Computed values

When tetragonal YSc₂In₃N₆ (P4mm, No. 99) (P4mm ordering, 0% unlike pairs) is calculated with r2SCAN, the E_rel (reference: P4mm ordering, 40% unlike pairs) is -9.155 meV atom⁻¹.